Calculated properties

Formula & Symmetry & Method & Remark & Energy of formation [eV per atom] \\
\hline
K2PbHfO4 & P-3m1 & DFT (PBE) & doubtful: it includes the strain energy of another functional's geometry & -1.5 \\
W3Co3GeSi2 & P-62m & rVV10 & doubtful: it includes the strain energy of another functional's geometry & -0.1 \\
Ti2NbN3 & Pmmm & DFT (PBEsol) & - & -1.7 \\
WRuC & R3m & DFT (PBEsol) & - & 0.2 \\
Ti2Pt2SiGe & P-4m2 & r2SCAN meta-GGA & - & -1.0 \\
Mg2SiGeO6 & R3 & DFT (PBE) & - & -2.3 \\
Ga5BiAl2O12 & R3 & MACE-MPA-0 (machine-learned potential) & - & -2.1 \\
GaAl2As3 & Imm2 & r2SCAN meta-GGA & - & -0.6 \\
NiO8ICl & R3 & DFT-LDA & doubtful: it includes the strain energy of another functional's geometry & -0.2 \\
LiMgAlF6 & P312 & PET-MAD-S 1.6 (machine-learned potential) & - & -3.7 \\
Li3RuC4 & Immm & vdW-DF & doubtful: it includes the strain energy of another functional's geometry & 0.1 \\
Ta2Sn2S6TeSe & P3m1 & PET-MAD-S 1.6 (machine-learned potential) & doubtful: it includes the strain energy of another functional's geometry & -0.7 \\
ZrSiC2 & Cm & SevenNet-0 (machine-learned potential) & - & -0.1 \\
ScTiN2 & Pmmn & DFT (PBE) & - & -1.8 \\
In2Ga3AlP6 & Cm & DFT (PBE) & - & -0.4 \\
Zn2Hg2SeTe3 & Cm & DFT (PBE) & - & -0.3 \\
Ca3ZnO4 & Pmm2 & vdW-DF-cx & - & -2.7 \\
TiTa2Nb2N5 & R3m & DFT (PBE) & - & -1.1 \\
GeY2Te4 & I-4m2 & r2SCAN meta-GGA & - & -1.1 \\
CuSbTe2 (copper antimony ditelluride) & R3m & DFT (PBE) & - & 0.1 \\
TaNbN2 & P2/m & DFT (PBEsol) & doubtful: it includes the strain energy of another functional's geometry & -1.3 \\
SnPbSeTe & Pm & r2SCAN meta-GGA & doubtful: it includes the strain energy of another functional's geometry & -0.5 \\
Ge3Sn & P3m1 & MACE-MPA-0 (machine-learned potential) & - & 0.0 \\
Cs2HgSe & Fm-3m & PBE+D3(BJ) & - & -0.8 \\